Simulation summary

At the r²SCAN level, MgRuPtSn (Pmmm) shows an interband ε2 (0.5 eV) of 45, an interband ε2 (0.75 eV) of 30, an interband ε2 (1 eV) of 18, an interband ε2 (1.25 eV) of 17, an interband ε2 (1.5 eV) of 16 and an interband ε2 (2 eV) of 22. At the r²SCAN level, Al2CaMg2 (I4/mmm) shows an interband ε2 (3 eV) of 14 and an interband ε2 (5 eV) of 2.9. According to r²SCAN, PdY2Zn16 (R3m) has an interband ε2 (3 eV) of 18 and an interband ε2 (5 eV) of 6.4. According to r²SCAN+rVV10, Bi4Sc2Sr3 (C2/m) has an interband ε2 (3 eV) of 9.1 and an interband ε2 (5 eV) of 8.8. According to r²SCAN, BiGeRh2 (Pmc2_1) has an interband ε2 (0.5 eV) of 21, an interband ε2 (0.75 eV) of 26, an interband ε2 (1 eV) of 29, an interband ε2 (1.25 eV) of 25, an interband ε2 (1.5 eV) of 24 and an interband ε2 (2 eV) of 24. At the r²SCAN level, GeSiY2Zn2 (Pmmn) shows an interband ε2 (3 eV) of 12 and an interband ε2 (5 eV) of 9.8. According to r²SCAN, Cu2Y3 (Cmmm) has an interband ε2 (0.5 eV) of 76, an interband ε2 (0.75 eV) of 51, an interband ε2 (1 eV) of 34, an interband ε2 (1.25 eV) of 28, an interband ε2 (1.5 eV) of 19 and an interband ε2 (2 eV) of 13. At the r²SCAN level, Cu4MgY (F-43m) shows an interband ε2 (3 eV) of 11 and an interband ε2 (5 eV) of 6.0. According to r²SCAN, SrAg4Ga2 (Cmmm) has an interband ε2 (3 eV) of 5.9 and an interband ε2 (5 eV) of 4.8. According to r²SCAN, EuYRh2B2N2 (P4mm) has an interband ε2 (3 eV) of 9.4 and an interband ε2 (5 eV) of 5.6. At the r²SCAN level, Ag4In4Sr3 (Immm) shows an interband ε2 (3 eV) of 4.5 and an interband ε2 (5 eV) of 3.6. At the r²SCAN level, As2CaNi2 (I4/mmm) shows an interband ε2 (3 eV) of 7.1 and an interband ε2 (5 eV) of 6.9. At the r²SCAN level, MgPd5Se (P4/mmm) shows an interband ε2 (3 eV) of 12 and an interband ε2 (5 eV) of 5.1. At the r²SCAN level, Pd5Zr (Cmmm) shows an interband ε2 (0.5 eV) of 38, an interband ε2 (0.75 eV) of 37, an interband ε2 (1 eV) of 39, an interband ε2 (1.25 eV) of 30, an interband ε2 (1.5 eV) of 25 and an interband ε2 (2 eV) of 26. At the r²SCAN level, CaAu3In3 (Pmmn) shows an interband ε2 (3 eV) of 10 and an interband ε2 (5 eV) of 3.9. According to r²SCAN, Zr3TiAu4 (P4mm) has an interband ε2 (0.5 eV) of 8.8, an interband ε2 (0.75 eV) of 19, an interband ε2 (1 eV) of 32, an interband ε2 (1.25 eV) of 30, an interband ε2 (1.5 eV) of 24 and an interband ε2 (2 eV) of 25. At the r²SCAN level, CuIrTa (Imm2) shows an interband ε2 (3 eV) of 21 and an interband ε2 (5 eV) of 15. At the r²SCAN level, Ir4Sn3Sr2Zn (P-4m2) shows an interband ε2 (0.5 eV) of 63, an interband ε2 (0.75 eV) of 43, an interband ε2 (1 eV) of 34, an interband ε2 (1.25 eV) of 26, an interband ε2 (1.5 eV) of 24 and an interband ε2 (2 eV) of 20. According to r²SCAN, AlC3Ta4 MAX phase has an interband ε2 (3 eV) of 13 and an interband ε2 (5 eV) of 10. At the r²SCAN level, Co4Mg3Si4 (I-43m) shows an interband ε2 (3 eV) of 15 and an interband ε2 (5 eV) of 11. According to r²SCAN+rVV10, Ag3Te2 (P4mm) has an interband ε2 (3 eV) of 8.4 and an interband ε2 (5 eV) of 8.6. According to r²SCAN, AsP2Y3 (I4/mmm) has an interband ε2 (0.5 eV) of 0.77, an interband ε2 (0.75 eV) of 0.65, an interband ε2 (1 eV) of 6.7, an interband ε2 (1.25 eV) of 10, an interband ε2 (1.5 eV) of 11 and an interband ε2 (2 eV) of 10. According to r²SCAN, FeMnRhSi (F-43m) has an interband ε2 (0.5 eV) of 72, an interband ε2 (0.75 eV) of 48, an interband ε2 (1 eV) of 32, an interband ε2 (1.25 eV) of 25, an interband ε2 (1.5 eV) of 22 and an interband ε2 (2 eV) of 19. According to r²SCAN, AuPdSrZn (R3m) has an interband ε2 (3 eV) of 7.2 and an interband ε2 (5 eV) of 3.5.